formula  system  functional  remark  result
nitrogen incorporated in place of oxygen in an amorphous oxide of In, Ga and Zn in the atomic ratio 3:2:1  oxygen position formerly bound to gallium (1.82 Å), zinc (1.88 Å) and indium (2.14 Å)  DFT (r2SCAN)  a learned potential made the glass; not checked against measurements, and a related check on crystals missed; one site in one model  (+/-) defect level above the top of the valence band 1.43 eV
free-standing single layer of MoSi2N4 with one Mo atom missing  -  r2SCAN+rVV10 with spin–orbit coupling  such values missed their lab check  (0/-) defect level above the top of the valence band 0.96 eV; (0/-) defect level below the bottom of the conduction band 0.95 eV; (0/-1) charge transition level relative to the vacuum level -4.52 eV; (-/2-) defect level above the top of the valence band 1.85 eV; (-/2-) defect level below the bottom of the conduction band 0.06 eV; (-1/-2) charge transition level relative to the vacuum level -3.63 eV
zinc blende Si0.5Ge0.5  W_i, ordered alloy, total magnetic moment 1 μB for q = +1 and 0 μB for q = 0  DFT (r2SCAN)  this method missed its lab check  (+/0) defect level above the top of the valence band 0.10 eV; (+/0) defect level below the bottom of the conduction band 0.67 eV
orthorhombic germanium monoselenide  Ta_Ge  DD-RSH-CAM  spin-orbit coupling matters here, and is left out; less sure for a partly filled d or f shell; a charge may not be stable  (3+/2+) defect level above the top of the valence band 0.21 eV; (3+/2+) defect level below the bottom of the conduction band 1.08 eV; (2+/+) defect level above the top of the valence band 0.36 eV; (2+/+) defect level below the bottom of the conduction band 0.93 eV; (+/0) defect level above the top of the valence band 0.56 eV; (+/0) defect level below the bottom of the conduction band 0.73 eV